Calculated properties

Nb3 Ni2 in I4/mmm by PBEsol => min. optical phonon freq. at Γ (imag. as negative) 110.1 1/cm, ab-plane electron-phonon resistivity at 300 K 20.91 μΩ cm, c-axis ρ_e-ph at 300 K 42.39 μΩ cm, λ_ep 0.554, average distance an electron travels between collisions at 300 K 4.344 nm
ordered Hg0.4Zn0.6S0.2Se0.8 in R3m, +3.6% biaxial strain in the (11-20) plane, other dimensions held by PBEsol => min. optical phonon freq. at Γ (imag. as negative) 23.47 1/cm
ordered Sn0.2Si0.4Ge0.4 in Cm by HSE06 => min. optical phonon freq. at Γ (imag. as negative) 63.41 1/cm
ScAgO2 in P63/mmc, -0.5% biaxial strain in the (0001) plane by PBEsol => min. optical phonon freq. at Γ (imag. as negative) 37.88 1/cm, direction-averaged lattice contribution to the thermal conductivity at 300 K 21.84 W/(m K), κ_L (⊥ c, 300 K) 17.95 W/(m K), lattice contribution to the c-axis thermal conductivity at 300 K 29.62 W/(m K), isotropic average of the lattice thermal conductivity tensor at 300 K in the absence of isotopic disorder 21.93 W/(m K)